At the HSE06 level, BiMgTaO6 (P-42_1m) shows a computed band gap of 1.80 eV.
At the r2SCAN level, KFeSe2 (Pna2_1) shows a computed band gap of 1.09 eV.
According to DD-r2SCANH with spin-orbit coupling, ordered Ba0.5Ca0.5MoO4 (P-3m1) has a computed band gap of 8.07 eV.
At the PBEsol level, thallium nitrite (P2_1) shows a computed band gap of 1.37 eV.
At the HSE06 level, Ba2PbTeO6 (R-3) shows a computed band gap of 3.06 eV.
According to HSE06, NaIrS2 (P-3m1) has a computed band gap of 2.22 eV.
According to r2SCAN+rVV10, FeHfTe (P-3m1) has a computed band gap of 0.00 eV.
According to r2SCAN, Lu2ZrO4Te (P4/mmm) has a computed band gap of 0.85 eV.